Simulation summary

At the HSE06+D3 level, an ultrathin sheet of BSe in R3m, no. 160 (4-layer) shows a calculated band gap of 3.0 eV.
According to r2SCAN+SOC, a Ge-on-Al substitution in Pt₂PdAl in Fmmm, no. 69 (1 of 8 replaced) (remark: doubtful: it includes the strain energy of another functional's geometry) has a substitution energy of 1.4 eV.
According to r2SCAN+SOC, the (101̄0) surface plane of Pd₂Ag₇ in P3̄1m, no. 162 (12.8 Å thick film) (remark: doubtful) has a density of states within about 0.2 eV of the Fermi level of 0.369 states/eV per atom.
At the SevenNet-0+D3(BJ) (machine-learned potential) level, Cu₄Ge₂SeS₅ in P1, no. 1 shows a transverse speed of sound in a polycrystal of 1.921 km/s and an elastic Debye temperature of 244.7 K.
At the DFT (LDA) level, the (100) surface of Cs2TlCl5 in I4mm (15.4 Å film) (remark: doubtful: it includes the strain energy of another functional's geometry) shows a surface energy of 0.2 J/m².
According to HSE12, the (001) surface plane of In₂SnO₅ in Cmcm, no. 63 (5.2 Å thick film) has a calculated smallest direct gap of 2.706 eV.
According to PBEsol+DMFT, Hf₃Ti₃CoSb₂ in P6̄2m, no. 189 has a largest lasting moment of a d shell in the paramagnet of 0.221 μB, a largest instantaneous moment of a d shell of 1.678 μB and a mass enhancement of the quasiparticles of 1.203.
According to DFT (LDA), Mn₃CrPt₁₂ in Im3̄m, no. 229 has a formation energy of -0.2 eV per atom.
According to PET-OMat-S (machine-learned potential), a Sn-on-Ge substitution (site 3 of 6) in Ge₆Si₃C in Cm, no. 8 (1 of 18 replaced) has a substitution energy of 0.6 eV.
According to DFT-PBEsol, the (100) surface of CrGeO4 in I41md (9.3 Å film) has a density of states within about 0.2 eV of the Fermi level of 0.406 states/eV per atom, a spin polarisation near the Fermi level of 100 % and a largest spin moment on one atom of 2.031 μB.
At the DFT-PBEsol level, As substituting for S (site 1 of 7) in Mg2Zn6S7Se in Pm (1 in 14) shows a substitution energy of 2.5 eV.
At the hybrid DFT (HSE06) level, a Pb-on-Hf substitution in Hf₃Zn₃N in Fd3̄m, no. 227 (1 of 12 replaced) shows a density of states within about 0.4 eV of the Fermi level of 0.450 states/eV per atom.
According to DFT (LDA), C substituting for As (site 1 of 4) in Ga7AlAs8 in Cmm2 (1 in 16) (remark: doubtful: it includes the strain energy of another functional's geometry) has a substitution energy of 2.5 eV.
According to hybrid DFT (HSE06), a neutral Mg-on-In antisite in Mg3Pd4In2 in P-3m1 (36-atom cell) has a density of states within about 0.4 eV of the Fermi level of 0.310 states/eV per atom.
At the PET-OMat-S (machine-learned potential) level, V₅Mn₆Ge in Cmmm, no. 65 shows a bulk modulus of 198 GPa.
According to DFT (r2SCAN), Ra₂AuO₃ in Immm, no. 71 has a formation energy of -1.9 eV per atom.
According to optB88-vdW, Y₂Pt₉Ag in P4/mmm, no. 123 has a density of states within about 0.4 eV of the Fermi level of 0.780 states/eV per atom.
At the SCAN+rVV10 level, a P-on-S substitution (site 6 of 8) in HfTi₂SnS₈ in P3m1, no. 156 (1 of 24 replaced) shows a calculated gap between filled and empty levels of 0.000 eV.
At the DFT (r2SCAN) level, the (001) surface plane of Fe₂GeO₅ in Cmcm, no. 63 (14.2 Å thick film) shows a largest spin moment on one atom of 4.001 μB, a density of states within about 0.2 eV of the Fermi level of 0.200 states/eV per atom and a spin polarisation near the Fermi level of -80.36 %.
According to DFT (r2SCAN), YCuS₂ in Pnma, no. 62 has a formation energy of -1.6 eV per atom.
At the SevenNet-0 (machine-learned potential) level, the (100) surface plane of Rb₂NiSb₂ in Cmcm, no. 63 (11.0 Å thick film) shows a surface energy of 0.1 J/m².
According to DFT (r2SCAN), the (100) surface of PbTe2 in I4/mcm (13.8 Å film) has an ionization potential of 4.9 eV.
At the DFT (r2SCAN) level, the (11-20) surface of SrLaCu2As2 in P-3m1 (6.2 Å film) shows a density of states within about 0.2 eV of the Fermi level of 0.445 states/eV per atom.
At the vdW-DF3-opt1 level, the (001) surface plane of AgInBi in Immm, no. 71 (11.7 Å thick film) (remark: doubtful: it includes the strain energy of another functional's geometry) shows a surface energy of 0.8 J/m².
At the PET-OMAD-S (machine-learned potential) level, Ag₅Au₃Sn in Imm2, no. 44 shows a formation energy of 0.0 eV per atom.
According to EAM (force field), Ag4Au5Cu6 in R3 has a highest zone-centre vibration of the computed cell of 219.4 cm⁻¹ and an energy of mixing from Au3Cu2 and Ag3Cu2 in the P-3m1 structure of 14.62 meV/atom.
According to DFT (r2SCAN), the (001) surface plane of Ba₅Sb₄ in Cmce, no. 64 (13.5 Å thick film) has a calculated band gap of 0.9 eV.
At the DFT (r2SCAN) level, a neutral vacancy on the Rb sublattice in RbK₃Au₂P₂ in Pm, no. 6 (cell size N_atoms = 32) shows a mean outward shift of the defect site's first shell of neighbours of -0.102 Å and a largest shift of a host atom of 0.631 Å.
According to DFT-PBEsol, the (110) surface plane of Ti₂CrIr in Fm3̄m, no. 225 (4.3 Å thick film) has a net magnetic moment of 0.6 μB per atom.
At the DFT (r2SCAN) level, a neutral Y-on-Ca antisite defect in CaY₂Al₉ in R3̄m, no. 166 (cell size N_atoms = 48) shows a density of states within about 0.4 eV of the Fermi level of 0.437 states/eV per atom.
At the HISS level, a (110) slab of Ir₂ZnAl (≈13 Å thick, Ir → Co substitution at the outermost Ir sites) shows a spin polarisation near the Fermi level of -1.11 % and a largest spin moment on one atom of 1.834 μB.
At the DFT (r2SCAN) level, Sc₂Mn₃Zn₂Cd₂ in Fmm2, no. 42 shows a volume of 16 Å³ per atom.